| formula | symmetry | case | theory | remark | result |
|---|---|---|---|---|---|
| a single Pb adatom on Ir(100) | - | - | RPBE | the same calculation in r2SCAN+rVV10 missed its lab check on metal adatoms | adsorption energy from the free atom (negative if bound) -4.552 eV |
| elementary step HCOOH* ⟶ CHOH* + O* on a Rh(111) surface precovered with hexafluoroacetylacetonate at 1.3 nm⁻² | - | 1.57 nm² cell, hfac: hexafluoroacetylacetonate | optB88-vdW//rev-vdW-DF2 | the same calculation in rev-vdW-DF2 missed its lab check on clean surfaces' barriers; the barrier may be too high, as the path starts above the reactants' lowest state; the clean surface's value is doubtful; the clean surface's cell may differ in width | energy of the transition state less that on the clean surface, both relative to the gas -0.17 eV |
| a shorted capacitor of polar (Pca21) Hf0.5Zr0.5O2 (001) between TiC(110) electrodes | - | 8 cation planes thick, ordered alloy, rock-salt TiC strained to fit the film, single domain, polarization counted from cubic fluorite, planes counted from the interface that the polarization points away from | r²SCAN+rVV10 | not checked against measurements; an electrode reconstructed; an interface reacted | density of states at the Fermi level in cation plane 1 0.026 per eV per cation; density of states at the Fermi level in cation plane 2 0.0013 per eV per cation; density of states at the Fermi level in cation plane 3 0.00010 per eV per cation; density of states at the Fermi level in cation plane 4 1.3e-05 per eV per cation; density of states at the Fermi level in cation plane 5 4.5e-05 per eV per cation; density of states at the Fermi level in cation plane 6 0.00071 per eV per cation |
| amorphous InGaZnO4 of low density (5.53 g/cm³) | - | O atom (bonded to 3 In; to 4 In without the defect; 2.58 Å from the defect) at an O vacancy with one H 3.2 Å away (charge -1; as H on metal; the missing O was bonded to 3 In and 1 Ga; the metals nearest to the vacant site are Zn at 1.4 Å, In at 1.8 Å, In at 2.3 Å, Ga at 3.0 Å and Ga at 3.5 Å) | LAK on r²SCAN geometries | such values missed their lab check; a learned potential made the glass; metals trap two of the electrons, and in HSE06 such forms are almost never as stable as charge +1; includes a lasting rearrangement of the glass | quadrupole coupling C_Q of ¹⁷O 4.71 MHz |
| wurtzite beryllia | - | point defect B_O, charge state -3, free-carrier scattering neglected, defect concentration 1 × 10²⁰ cm⁻³, directionally averaged | PBEsol (partly with r²SCAN force constants) + T-matrix and Boltzmann transport | the same calculation in r2SCAN missed its lab check on dopants that give free carriers; the defect's scattering is probably a little low | lattice thermal conductivity at 300 K (free paths limited by boundaries to 20 nm) 35.8 W/(m K); lattice thermal conductivity at 300 K (free paths limited by boundaries to 100 nm) 67.2 W/(m K); lattice thermal conductivity at 300 K (free paths limited by boundaries to 1000 nm) 107 W/(m K) |
| amorphous Ga-Zn mixed oxide with a molar Ga-to-Zn ratio of 5:1 | - | Ga atom (bonded to 5 O; to 4 O without the defect; 3.43 Å from the defect) at interstitial H (charge -1; as a hydroxyl; nearest metals Ga at 2.4 Å, Ga at 2.5 Å, Ga at 2.8 Å, Ga at 3.0 Å and Ga at 3.2 Å) | LAK on r²SCAN geometries | such values missed their lab check; a learned potential made the glass; metals trap two of the electrons; includes a lasting rearrangement of the glass | quadrupole coupling C_Q of ⁷¹Ga 25.8 MHz |
| w-aluminum nitride | - | Li_Al–Mg_Al, charge state -1, S = 1, approximately Cs symmetry | DD-PBE0 on HSE06 geometries | - | net spin on all the Al atoms 0.01 electrons; net spin on all the Li atoms 0.07 electrons; net spin on all the Mg atoms 0.00 electrons; net spin on all the N atoms 1.92 electrons |
| SiH4 adsorbed on Si-terminated Mo3Si(110) precovered with 7.4 Br per nm² | - | supercell area of 1.35 nm² | rev-vdW-DF2 | - | Si-H bond length within the adsorbate 1.49 Å |
| RuAl(110) (clean surface) | - | surface Ru atom (bonded to 6 Al and 4 Ru, and to Ru of the adsorbate; 0.1 Å above the adsorbate-free surface's top heavy atom; Ru-Al 2.56 to 2.66 Å, Ru-Ru 2.97 to 3.07 Å, Ru-adsorbate Ru 2.35 Å) beside intact adsorbed (benzene)(1,3-cyclohexadiene)ruthenium, adsorbed at an areal density of 1.00/nm² | r²SCAN ΔSCF on r²SCAN+rVV10 geometries | its lab check passed, but had no case like this; partly dissociated, with a bond stretched by over 18%; at best metastable, as a reacted form is lower | core-level Ru 3d5/2 binding-energy shift (relative to the substrate's own line) 0.42 eV; initial-state part of the Ru 3d5/2 shift (relative to the substrate's own line) 0.53 eV; final-state (screening) part of the Ru 3d5/2 shift (relative to the substrate's own line) -0.11 eV |
| rutile germania | P42/mnm, tetragonal | Al_Ge–V_O, q = 0, S = 1/2, approximately C_2v symmetry | HSE06 | this charge is never the stable one | net spin on all the Al atoms 0.04 electrons; net spin on all the Ge atoms 0.53 electrons; net spin on all the O atoms 0.44 electrons |
| amorphous Ga2O3 | - | Ga atom (bonded to 5 O at 1.90 to 1.96 Å), defect-free, quenched sample 8 | HSE06 on r²SCAN geometries | such values missed their lab check; a learned potential made the glass | quadrupole coupling C_Q of ⁷¹Ga 28.6 MHz |
| α-aluminum oxide | - | point defect Ni_Al, charge state -1, 2 unpaired electrons | HSE06 (partly with r²SCAN force constants) + T-matrix | not checked against measurements; the defect's scattering is probably a little low; a charged defect's resonance can depend on the cell's size; leaves out scattering by the defect's spin or reorientation | lowest resonant phonon-scattering frequency (sharp or broad, from the scattering phase shifts) 7.4 THz |